Calculated properties

Task: estimate the HSE06 (partly with r2SCAN force constants) + T-matrix result for a F-for-C substitution (F(C)) in 4H-silicon carbide (space group #186) (4H, C(h) site, q = +1, F off-site after relaxation) (remark: not checked against measurements; the defect's scattering is probably a little low; a charged defect's resonance can depend on the cell's size; from a small supercell, whose images affect the defect strongly).
Answer: lowest-lying phonon scattering resonance frequency, phase-shift derived, sharp or broad 4.0 THz

Q: What does HSE06 (partly with r2SCAN force constants) + T-matrix give for a Zr-for-Ga substitution (Zr(Ga)) in α-gallium oxide (net charge +1 e) (remark: not checked against measurements; the defect's scattering is probably a little low; a charged defect's resonance can depend on the cell's size)?
A: The lowest-lying phonon scattering resonance frequency, phase-shift derived, sharp or broad is 4.1 THz.